Computed values

PBE run on ZrTi3Si3Ge (Pm), neutral Ti-on-Zr antisite, 32-atom cell finished: mean radial displacement of the defect's first coordination shell (positive outward) = -0.049 Å, maximum atomic displacement in the host lattice = 0.070 Å
PBEsol run on cubic TaNbCo6 (Fm-3m), neutral Ta vacancy, simulation box of 32 atoms finished: mean radial displacement of the defect's first coordination shell (positive outward) = -0.102 Å, maximum atomic displacement in the host lattice = 0.102 Å
PBE run on orthorhombic PdNiSi2 (Pmn2_1), neutral Ni vacancy, simulation box of 32 atoms finished: mean radial displacement of the defect's first coordination shell (positive outward) = -0.031 Å, maximum atomic displacement in the host lattice = 0.126 Å
r²SCAN+rVV10 run on orthorhombic NbW2MoSe8 (Pmm2), neutral W vacancy (site 2 of 2), simulation box of 24 atoms finished: mean radial displacement of the defect's first coordination shell (positive outward) = 0.005 Å, maximum atomic displacement in the host lattice = 0.070 Å
PBE+D3(BJ) run on NbSeTe (Cm), neutral Te-on-Nb antisite (next to 2 Se and 4 Te), 27-atom cell finished: mean radial displacement of the defect's first coordination shell (positive outward) = 0.157 Å, maximum atomic displacement in the host lattice = 0.647 Å
PBEsol run on tetragonal Zn2SeS (P-4m2), neutral Se vacancy, biaxially strained by +2% in the (001) plane, cell of 32 atoms finished: mean radial displacement of the defect's first coordination shell (positive outward) = -0.181 Å, maximum atomic displacement in the host lattice = 0.700 Å
PBE run on tetragonal TiN (titanium nitride) (I4/mmm), neutral Ti vacancy, biaxially strained by +3% in the (001) plane, cell of 32 atoms finished: mean radial displacement of the defect's first coordination shell (positive outward) = 0.059 Å, maximum atomic displacement in the host lattice = 0.075 Å
PBE run on monoclinic MgZn5S6 (Cm), neutral S vacancy (site 4 of 6), simulation box of 36 atoms finished: mean radial displacement of the defect's first coordination shell (positive outward) = -0.208 Å, maximum atomic displacement in the host lattice = 0.556 Å
PBE+D3(BJ) run on trigonal WSeS (tungsten sulfoselenide) (P-3m1), neutral Se vacancy (site 2 of 2), simulation box of 36 atoms finished: mean radial displacement of the defect's first coordination shell (positive outward) = -0.081 Å, maximum atomic displacement in the host lattice = 0.092 Å
PBEsol run on antifluorite sodium sulphide, neutral Na vacancy, simulation box of 48 atoms finished: mean radial displacement of the defect's first coordination shell (positive outward) = 0.175 Å, maximum atomic displacement in the host lattice = 0.214 Å
PBEsol run on CdO (Imm2), neutral Cd vacancy, under -1% of biaxial strain in the (110) plane, 32-atom cell finished: mean radial displacement of the defect's first coordination shell (positive outward) = 0.212 Å, maximum atomic displacement in the host lattice = 0.225 Å
PBE run on monoclinic Na2MgSiO4 (Pc), neutral Na vacancy (site 2 of 2), simulation box of 32 atoms finished: mean radial displacement of the defect's first coordination shell (positive outward) = 0.126 Å, maximum atomic displacement in the host lattice = 0.234 Å